[r²SCAN+rVV10//rev-vdW-DF2] Si2H6* → SiH3SiH2* + H* on Mo(110) already carrying 4.5 × 10¹⁴ N(CH3)2/cm², 1.12 nm² cell (remark: the same calculation in rev-vdW-DF2 missed its lab check on clean surfaces' barriers; the layer rearranges into a higher form than its reference, and a lower one may exist; an adsorbed state may be short-lived; the saddle is mainly another motion than the bond's breaking): reverse barrier referenced to the products adsorbed separately = 3.01 eV
[RPBE//rev-vdW-DF2] reaction Ti(N(CH3)2)2Cl2* → Ti(N(CH3)2)Cl2* + N(CH3)2* on Si-terminated C54-TiSi2(111) precovered with 17.6 Si per nm², 1.36 nm² cell (remark: the surface itself rearranges; the layer rearranges into a lower form than its reference; the layer has a lower arrangement that the search missed; the saddle has no imaginary mode on a rigid slab; counts from the reactant's rearranged layer; the search may have missed a lower arrangement of the layer; DFT didn't follow the whole path): reverse barrier referenced to the products adsorbed separately = 1.18 eV
[r²SCAN+rVV10//rev-vdW-DF2] the reaction SiH4* → SiH3* + H* on Rh(111) precovered with 1.9 acac per nm², 1.57 nm² cell, acac: acetylacetonate (remark: the same calculation in rev-vdW-DF2 missed its lab check on clean surfaces' barriers; an adsorbed state may be short-lived; the saddle is mainly another motion than the bond's breaking; the slab's lower magnetic state isn't used; the top lies below the separated reactants or products): reverse barrier referenced to the products adsorbed separately = 2.32 eV
[optB88-vdW//rev-vdW-DF2] ALD surface step HI* + Cl* → HCl* + I* on Ru(0001) with 7.9 nm⁻² of preadsorbed Cl, 1.02 nm² cell (remark: the same calculation in rev-vdW-DF2 missed its lab check on clean surfaces' barriers; the barrier may be too high, as the path starts above the reactants' lowest state): reverse barrier referenced to the products adsorbed separately = 1.42 eV
[RPBE//rev-vdW-DF2] Ni(CH2CHCH2)* → Ni(CH2CHCH)* + H* on Al/Ni-terminated NiAl(110) with 6.4 preadsorbed Al(CH3) per nm², 0.94 nm² cell (remark: the layer rearranges into a higher form than its reference, and a lower one may exist; an adsorbed state may be short-lived): reverse barrier referenced to the products adsorbed separately = 0.13 eV
[r²SCAN+rVV10//rev-vdW-DF2] elementary reaction HN(CH3)2* → N(CH3)2* + H* on Si-terminated MoSi2(112) (tetragonal phase) at a preadsorbed Si coverage of 14.5 nm⁻², 1.24 nm² cell (remark: the same calculation in rev-vdW-DF2 missed its lab check on clean surfaces' barriers; the layer is metastable): reverse barrier referenced to the products adsorbed separately = 1.32 eV, transition-state energy referenced to the vapour-phase reactant = -0.78 eV, ETS(covered) − ETS(clean), both relative to the gas phase = -0.30 eV
[r²SCAN+rVV10//rev-vdW-DF2] reaction IrF2* + H* → IrF* + HF* on Ir(211) precovered with 3.7 N per nm², 1.09 nm² cell (remark: the same calculation in rev-vdW-DF2 missed its lab check on clean surfaces' barriers): reverse barrier referenced to the products adsorbed separately = 0.50 eV, ETS(covered) − ETS(clean), both relative to the gas phase = 0.16 eV
[r²SCAN+rVV10//rev-vdW-DF2] reaction SiH4* + Cl* → SiH3* + HCl* on Co/Si-terminated CoSi(100) precovered with 8.5 Cl per nm², 1.17 nm² cell (remark: the same calculation in rev-vdW-DF2 missed its lab check on clean surfaces' barriers; the surface itself rearranges; the barrier may be too high, as the path starts above the reactants' lowest state; the layer rearranges into a higher form than its reference, and a lower one may exist; the slab's lower magnetic state isn't used): reverse barrier referenced to the products adsorbed separately = 2.26 eV
[RPBE//rev-vdW-DF2] the reaction Co(CO)3(NO)* → Co(CO)3* + NO* on Si-terminated CoSi2(111) precovered with 16.1 Si per nm², 1.12 nm² cell: reverse barrier referenced to the products adsorbed separately = 0.35 eV, transition-state energy referenced to the vapour-phase reactant = 1.47 eV